Calculated properties

Compound, Case, Method, a_iso(¹⁴N) [MHz], Axial part b of the ¹⁴N hyperfine interaction (A∥ = a_iso + 2b) [MHz], Voronoi atomic spin population ρ [electrons], PAW-sphere s spin population of the atom [electrons], net p-electron spin within the atom's projector augmented-wave sphere [electrons]
Al1 N1, "pair made of an Al vacancy and Ge on the Al site, charge -1, spin 1/2, about Cs symmetry, nucleus: N with 3 Al at 1.79 to 1.80 Å, 3.4 Å from the atom with the most spin, mean of 2 alike", HSE, 3.74, 2.00, 0.038, 0.002, 0.026